At the PBEsol level, Sc$_5$Ru$_4$Au (space group P4/mmm, No. 123) shows a bulk modulus of 148 GPa.

According to r2SCAN+U, Fe$_5$Cr(PO$_4$)$_6$ (space group P1, No. 1) has a rigidity modulus of 58 GPa and a Young's modulus of 150 GPa.

At the r2SCAN level, the (201) surface plane of SrPtSi (space group P2$_1$3, No. 198) shows a vacuum work function of 3.5 eV.

At the r2SCAN level, Sc5MgCo4 (space group P4/mmm) shows a mean atomic volume of 17 Å³/atom.

According to r2SCAN, the (130) surface plane of Zr$_4$CuN$_2$ (space group Cmcm, No. 63) has an E$_{surf}$ of 1.8 J/m².

According to r2SCAN+rVV10, Ti$_4$NiAg (space group P4/mmm, No. 123) has a volumetric mass density of 6.34 g cm⁻³, a signed distance to the hull of all other phases (positive above) of -1 meV/atom, an E$_{coh}$ of 4.79 eV/atom and a DOS at E$_F$ of 0.66 per eV per atom.

At the r2SCAN level, the (211) surface plane of Y$_3$Ge$_2$ (space group P4/mbm, No. 127) shows an E$_{surf}$ of 1.1 J/m².

At the r2SCANh level, Zn16Se15I (space group Cm) shows a volumetric mass density of 5.18 g cm⁻³ and a signed distance to the hull of all other phases (positive above) of 71 meV/atom.

At the r2SCAN+rVV10 level, HgMnCl$_4$ (space group P2/m, No. 10) shows a formation energy per atom of -1.2 eV/atom.

According to the study of a defect (r2SCAN, against HSE06's band edges), a substitutional chromium impurity at the bismuth site (CrBi) in orthorhombic BiTaO$_4$ has a ΔH$_f$ of the defect at E$_F$ = E$_{VBM}$ + E$_g$/2 in its most favorable growth limit of 1.78 eV.

At the HSE06+D3 level, double perovskite Ca$_3$TeO$_6$ shows a total magnetic moment per atom of 0.0 μB per atom.

According to r2SCAN, the (100) surface plane of Mg$_{15}$SnTe$_8$S$_8$ (space group C2, No. 5) has an E$_{surf}$ of 0.6 J/m².

At the r2SCAN level, HfTe (space group P-6m2, No. 187) shows a bulk modulus of 108 GPa.

According to HSE06, In7GaP8 (space group F-43m) has a theoretical energy gap of 1.4 eV.

According to RPBE, HfZr3 (space group P63/mmc) (remark: −0.63 eV and −0.84 eV on other faces) has a hydrogen adsorption energy calculated with the RPBE functional of -0.95 eV.

At the r2SCAN+rVV10 level, AgCdInS3 (space group Cm) shows a mean atomic volume of 25 Å³/atom.

According to r2SCAN+rVV10, the (112) surface plane of LaAl$_4$ (space group I4/mmm, No. 139) has a vacuum work function of 4.0 eV.

At the HSE06 level, AgCdGaSe3 (space group Cm) shows a mean atomic volume of 26 Å³/atom.

At the the study of adsorption in HSE06 (starting from r2SCAN's structures) level, the (122) surface plane of PdCu$_4$ (space group P4$_2$/m, No. 84) shows a hybrid-DFT (HSE06) adsorption energy for *H of -0.41 eV, an E$_{ads}$ of CO (HSE06) of -1.227 eV and an atomic hydrogen adsorption energy minus CO adsorption energy with the HSE06 hybrid functional of 0.82 eV.

According to r2SCAN, Cd$_2$Si$_2$Sb$_3$P (space group C2, No. 5) has a bulk modulus of 57 GPa.

At the r2SCAN+rVV10 level, the (211) surface plane of Ta$_3$Sn (space group Pm-3n, No. 223) shows a vacuum work function of 4.1 eV.

At the r2SCAN level, the (110) surface plane of LaNi$_4$In$_6$ (space group I-42m, No. 121) (remark: on the LaNi2In2 side of (110), O next to La, H to La and Ni) shows a r²SCAN barrier height ΔE‡ for dissociating adsorbed H$_2$O of 0.44 eV, a transition-state energy E$_{TS}$ for dissociative adsorption of H$_2$O (r²SCAN) of -0.506 eV and a final-state energy for H$_2$O dissociation onto adjacent sites (r2SCAN) of -1.81 eV.

According to RPBE, the (010) surface of Cu2CdGeTe3Se (space group Cm) (remark: on (010), next to Cd, Cu and Te) has a RPBE energy of H$_2$ fragments coadsorbed on neighboring sites of 0.75 eV.

According to r2SCAN, UFeGa (space group P-62m, No. 189) (ISPIN = 1) has a volumetric mass density of 12.65 g cm⁻³, an E$_{coh}$ of 4.33 eV/atom and a DOS at E$_F$ of 1.138 per eV per atom.